DFT results

Formula & System & Functional & Ir–N internuclear separation for the new bond in the first-listed product [Å] & Mayer bond order of the new Ir-N bond in the first product & Hirshfeld atomic charge of iridium in product 1 [e] & Newly formed H–O bond distance in product 2 [Å] & Mayer bond order of the new H-O bond in the second product \\
\hline
the gas-phase protolysis Ir(acac)(CO)2 + (CH3)2NNH2 → Ir(CH3N(CH3)NH)(CO)2 + Hacac & Hacac: acetylacetone (enol), acac: acetylacetonate & ωB97X-D3(BJ) & 2.04 & 1.22 & 0.01 & 1.01 & 0.86 \\